Calculations on RbLi2Sb in Amm2, No. 38 with DFT (r2SCAN) yield an electron effective mass of 0.25 m_e.
Calculations on K2AcScSe4 in P2/m, No. 10 with DFT-PBEsol (remark: doubtful) yield an electron effective mass of 0.67 m_e.
Calculations on KCaSb in P4/nmm with MVS yield an electron effective mass of 0.72 m_e.
Calculations on In2Al2PSb3 in R3m, No. 160 with hybrid DFT (HSE06) yield an electron effective mass of 0.08 m_e.
Calculations on Sr2ZnSbAs in Cmc21, No. 36 with DFT (r2SCAN) yield an electron effective mass of 0.56 m_e.
Calculations on BeMgSe2 in P-4m2 with TASK yield an electron effective mass of 0.42 m_e.
With DFT (r2SCAN), we obtain for Sr3Al2As4 in C2/m, No. 12 (remark: doubtful: the gap is so narrow that the bands may be inverted) an electron effective mass of 0.31 m_e.
Calculations on Cs3Au2I in Immm, No. 71 with DFT (r2SCAN) yield an electron effective mass of 0.51 m_e.
Calculations on MgCdAl4O8 in F-43m with mBEEF yield an electron effective mass of 0.37 m_e.
With DFT-PBEsol, we obtain for CdHgZn2Te4 in P3m1, No. 156 (remark: doubtful: the gap is so narrow that the bands may be inverted) an electron effective mass of 0.03 m_e.
With rev-vdW-DF2, we obtain for Lu3AgO6 in P-1, No. 2 an electron effective mass of 1.27 m_e.
With rMS-RPBEl, we obtain for Mg2CdZnO4 in P-4m2, No. 115 an electron effective mass of 0.26 m_e.
With DFT (LDA), we obtain for SnHgTeSe in Cm, No. 8 an electron effective mass of 0.28 m_e.
Calculations on NiC2N2SeS in Cm with BEEF-vdW (remark: doubtful) yield an electron effective mass of 1.61 m_e.
Calculations on SnPbHf2O6 in R3m, No. 160 with DFT-PBEsol yield an electron effective mass of 0.36 m_e.
With DFT (r2SCAN), we obtain for Mg4Bi2O in I4/mmm, No. 139 (remark: doubtful: the gap is so narrow that the bands may be inverted) an electron effective mass of 0.23 m_e.
Calculations on Ba4SeS3I4 in C2, No. 5 with DFT (r2SCAN) (remark: doubtful) yield an electron effective mass of 0.75 m_e.
With hybrid DFT (HSE06), we obtain for YInGaAlP4 in Pm, No. 6 an electron effective mass of 0.21 m_e.
With r²SCAN+D3(BJ), we obtain for CdZn7Te8 in P3m1 an electron effective mass of 0.12 m_e.
With vdW-DF-cx, we obtain for BaCa2S3 in P-3m1, No. 164 an electron effective mass of 0.42 m_e.
Calculations on Al4PAs2Sb in R3m, No. 160 with DFT (r2SCAN) yield an electron effective mass of 0.33 m_e.
With DFT-PBEsol, we obtain for CaMg3Si2 in Pn-3m, No. 224 (remark: doubtful: the gap is so narrow that the bands may be inverted) an electron effective mass of 0.19 m_e.
Calculations on Mg2CdZnSe3S in Cm with DFT-PBEsol yield an electron effective mass of 0.15 m_e.
Calculations on ordered ZnS0.8Se0.2 in R3m, No. 160 with HSE03 yield an electron effective mass of 0.18 m_e.